DFT results

According to DFT-r2SCAN, LaNiCu2 [R3m] has a spectral width of the indefinite-permittivity range of 0.00 eV and an interband ε_2 averaged over 800–2500 nm of 41.
According to DFT-r2SCAN, Ca2RhAu [P4/mmm, no. 123] has a spectral width of the indefinite-permittivity range of 0.00 eV and an interband ε_2 averaged over 800–2500 nm of 51.
According to DFT-r2SCAN, CaAu8Al4 [I4/mmm, no. 139] has a spectral width of the indefinite-permittivity range of 0.00 eV and an interband ε_2 averaged over 800–2500 nm of 53.
According to DFT-r2SCAN, La3Ag5Zn6 [Immm, no. 71] has a spectral width of the indefinite-permittivity range of 0.00 eV and an interband ε_2 averaged over 800–2500 nm of 51.
According to DFT-r2SCAN, NbNi2B2 [I4/mmm] has a spectral width of the indefinite-permittivity range of 0.00 eV and an interband ε_2 averaged over 800–2500 nm of 33.
According to DFT-r2SCAN, SrIn3 [Pmmn] has a spectral width of the indefinite-permittivity range of 0.38 eV and an interband ε_2 averaged over 800–2500 nm of 39.
According to DFT-r2SCAN, Sc5HfPd4 [P4/mmm] has a spectral width of the indefinite-permittivity range of 0.00 eV and an interband ε_2 averaged over 800–2500 nm of 34.
According to DFT-r2SCAN, NbRh6Ir2 [C2/m] has a spectral width of the indefinite-permittivity range of 0.00 eV and an interband ε_2 averaged over 800–2500 nm of 104.
According to DFT-r2SCAN, Cu4Ge [Imma, no. 74] has a spectral width of the indefinite-permittivity range of 0.00 eV and an interband ε_2 averaged over 800–2500 nm of 38.
At the DFT-r2SCAN level, NiCu4Sn [Pmmn, no. 59] shows a spectral width of the indefinite-permittivity range of 0.00 eV and an interband ε_2 averaged over 800–2500 nm of 28.
At the DFT-r2SCAN level, La2Ir3CuSi4 [P-4m2, no. 115] shows a spectral width of the indefinite-permittivity range of 0.00 eV and an interband ε_2 averaged over 800–2500 nm of 45.
According to DFT-r2SCAN, BaMg [Imma, no. 74] has a spectral width of the indefinite-permittivity range of 0.00 eV and an interband ε_2 averaged over 800–2500 nm of 26.
According to DFT-r2SCAN, Pt5AuSi [P4/mmm] has a spectral width of the indefinite-permittivity range of 0.00 eV and an interband ε_2 averaged over 800–2500 nm of 32.
According to DFT-r2SCAN, Mg2PdBi [Pmma, no. 51] has a spectral width of the indefinite-permittivity range of 0.00 eV and an interband ε_2 averaged over 800–2500 nm of 39.
At the DFT-r2SCAN level, YAu6Al [C2/m, no. 12] shows a spectral width of the indefinite-permittivity range of 0.00 eV and an interband ε_2 averaged over 800–2500 nm of 48.
At the DFT-r2SCAN level, PtAu3 [I4/mmm] shows a spectral width of the indefinite-permittivity range of 0.00 eV and an interband ε_2 averaged over 800–2500 nm of 22.
According to DFT-r2SCAN, Ca2MgAu2In3 [Cm, no. 8] has a spectral width of the indefinite-permittivity range of 0.00 eV and an interband ε_2 averaged over 800–2500 nm of 31.
At the DFT-r2SCAN level, Ho5In3 [I4/mcm, no. 140] shows a spectral width of the indefinite-permittivity range of 0.00 eV and an interband ε_2 averaged over 800–2500 nm of 35.
At the DFT-r2SCAN level, TiTaNiPd [P4mm, no. 99] shows a spectral width of the indefinite-permittivity range of 0.00 eV and an interband ε_2 averaged over 800–2500 nm of 36.
According to DFT-r2SCAN, La2MgZn4In3 [P-4m2, no. 115] has a spectral width of the indefinite-permittivity range of 0.00 eV and an interband ε_2 averaged over 800–2500 nm of 29.
At the DFT-r2SCAN level, WCo2RuP4 [P-6m2, no. 187] shows a spectral width of the indefinite-permittivity range of 0.00 eV and an interband ε_2 averaged over 800–2500 nm of 34.
According to DFT-r2SCAN, Sc6IrP2 [P-62m] has a spectral width of the indefinite-permittivity range of 0.00 eV and an interband ε_2 averaged over 800–2500 nm of 31.
At the DFT-r2SCAN level, Hf6ZrIn [Amm2, no. 38] shows a spectral width of the indefinite-permittivity range of 0.00 eV and an interband ε_2 averaged over 800–2500 nm of 49.
According to r2SCAN+rVV10, SnTe3 [Cmcm, no. 63] has a spectral width of the indefinite-permittivity range of 0.00 eV and an interband ε_2 averaged over 800–2500 nm of 28.
At the DFT-r2SCAN level, SrCa2Mg2 [P4/mbm, no. 127] shows a spectral width of the indefinite-permittivity range of 0.00 eV and an interband ε_2 averaged over 800–2500 nm of 32.
At the DFT-r2SCAN level, Sr2Pd3Ag [R-3m] shows a spectral width of the indefinite-permittivity range of 0.00 eV and an interband ε_2 averaged over 800–2500 nm of 24.
According to DFT-r2SCAN, HfZr12In3 [P4/mmm] has a spectral width of the indefinite-permittivity range of 0.00 eV and an interband ε_2 averaged over 800–2500 nm of 54.
According to r2SCAN+rVV10, SrSn2Bi2 [P21/m] has a spectral width of the indefinite-permittivity range of 0.00 eV and an interband ε_2 averaged over 800–2500 nm of 53.
According to DFT-r2SCAN, ScCuZn3 [P2_1/m, no. 11] has a spectral width of the indefinite-permittivity range of 0.00 eV and an interband ε_2 averaged over 800–2500 nm of 42.
According to DFT-r2SCAN, Y8NSe4S3 [R-3m, no. 166] has a spectral width of the indefinite-permittivity range of 0.00 eV and an interband ε_2 averaged over 800–2500 nm of 28.
According to DFT-r2SCAN, SrIrPdGa2 [I-4m2, no. 119] has a spectral width of the indefinite-permittivity range of 0.00 eV and an interband ε_2 averaged over 800–2500 nm of 29.
At the DFT-r2SCAN level, BiSc8S4 [I4/m, no. 87] shows a spectral width of the indefinite-permittivity range of 0.00 eV and an interband ε_2 averaged over 800–2500 nm of 36.